{"compound": "Co2RhNi2Al5", "space_group": "Amm2", "method": "r²SCAN", "remark": "doubtful: it includes the strain energy of another functional's geometry", "formation energy [eV/atom]": -0.7}
{"compound": "Ta2Co2SiGe", "space_group": "Pm", "method": "r2SCAN+rVV10", "formation energy [eV/atom]": 0.0}
{"compound": "NiZnSi6N6", "space_group": "Fm-3m", "method": "PET-OMat-S (machine-learned potential)", "formation energy [eV/atom]": 1.0}
{"compound": "Mg2CdHgTe4", "space_group": "I-4", "method": "GGA-PBEsol", "formation energy [eV/atom]": -0.5}
{"compound": "KAlSnPbO6", "space_group": "R3", "method": "MACE-MPA-0 (machine-learned potential)", "formation energy [eV/atom]": -1.8}
{"compound": "Pb2Hg2S3Te", "space_group": "Pmmm", "method": "r²SCAN", "formation energy [eV/atom]": -0.3}
{"compound": "Ta4ZrC4", "space_group": "I4/m", "method": "GGA-PBEsol", "formation energy [eV/atom]": -0.7}
{"compound": "Hf3PdCoAgAl3", "space_group": "P-6", "method": "LDA", "remark": "doubtful: it includes the strain energy of another functional's geometry", "formation energy [eV/atom]": -0.5}
{"compound": "AgIn8", "space_group": "I4/mmm", "method": "OFR2", "remark": "doubtful: it includes the strain energy of another functional's geometry", "formation energy [eV/atom]": 0.0}
{"compound": "FeIrPt6", "space_group": "I4/mmm", "method": "LDA", "remark": "doubtful: it includes the strain energy of another functional's geometry", "formation energy [eV/atom]": -0.1}
{"compound": "Ti2Nb3Ni5", "space_group": "P4/mmm", "method": "PET-OMat-S (machine-learned potential)", "formation energy [eV/atom]": -0.2}
{"compound": "Ti3TaTl2C2", "space_group": "P3m1", "method": "LDA", "remark": "doubtful: it includes the strain energy of another functional's geometry", "formation energy [eV/atom]": -0.6}
{"compound": "HfSnPt2S8", "space_group": "C2/m", "method": "MS1", "remark": "doubtful: it includes the strain energy of another functional's geometry", "formation energy [eV/atom]": -0.6}
{"compound": "InAlBP3", "space_group": "Imm2", "method": "r²SCAN", "formation energy [eV/atom]": -0.2}
{"compound": "CuTaVO6", "space_group": "P-1", "system": "P-1 configuration, 67% heteroatomic pairs", "method": "GGA-PBEsol", "remark": "not the ground state", "formation energy [eV/atom]": -2.1}
{"compound": "K3NaAg2SbBi", "space_group": "Imm2", "method": "HSE06", "formation energy [eV/atom]": -0.4}
{"compound": "PtRuNi2Al4", "space_group": "Amm2", "method": "MACE-MPA-0 (machine-learned potential)", "formation energy [eV/atom]": -0.8}
{"compound": "Hf2Co6B", "space_group": "Fm-3m", "method": "SCAN", "remark": "doubtful: it includes the strain energy of another functional's geometry", "formation energy [eV/atom]": -0.4}
{"compound": "vanadium tribromide", "space_group": "C2/m", "system": "ferromagnetic", "method": "SOGGA11", "remark": "doubtful: it includes the strain energy of another functional's geometry", "formation energy [eV/atom]": -0.7, "experiment": "VBr3 (R-3): formation enthalpy = -433.5 kJ/mol (298 K)"}
{"compound": "TlNiScF6", "space_group": "P312", "method": "SCAN+rVV10", "formation energy [eV/atom]": -3.1}
{"compound": "Pd5AuP", "space_group": "P4/mmm", "method": "WC", "formation energy [eV/atom]": -0.3}
{"compound": "Zr2MnCu", "space_group": "Immm", "method": "r2SCAN-L", "remark": "doubtful: it includes the strain energy of another functional's geometry", "formation energy [eV/atom]": -0.1}
{"compound": "Pt5Ag3", "space_group": "R-3m", "method": "r²SCAN", "formation energy [eV/atom]": 0.0}
{"compound": "BaBF5", "space_group": "Pmn2_1", "method": "rSCAN", "remark": "doubtful: it includes the strain energy of another functional's geometry", "formation energy [eV/atom]": -3.6}
{"compound": "C3H5NS2", "space_group": "P-1", "method": "r2SCAN+D3(BJ)", "formation energy [eV/atom]": -0.1}
{"compound": "ScSbRu2O6", "space_group": "C2/m", "method": "GGA-PBEsol", "formation energy [eV/atom]": -1.2}
{"compound": "La2Ir3CuTl4", "space_group": "P-4m2", "method": "PET-OMat-S (machine-learned potential)", "formation energy [eV/atom]": -0.1}
{"compound": "TiNb3S4Se4", "space_group": "P3m1", "method": "rVV10", "formation energy [eV/atom]": -1.0}
{"compound": "In2Ga3P4Sb", "space_group": "Cm", "method": "HSE06", "remark": "doubtful: it includes the strain energy of another functional's geometry", "formation energy [eV/atom]": -0.3}
{"compound": "V4CrTe4", "space_group": "I4/m", "method": "GGA-PBEsol", "formation energy [eV/atom]": -0.3}
{"compound": "Ta2Ir5Co", "space_group": "Amm2", "method": "optB88-vdW", "remark": "doubtful: it includes the strain energy of another functional's geometry", "formation energy [eV/atom]": -0.6}
{"compound": "Fe4Co4PtNi", "space_group": "Amm2", "method": "GGA-PBEsol", "formation energy [eV/atom]": 0.0}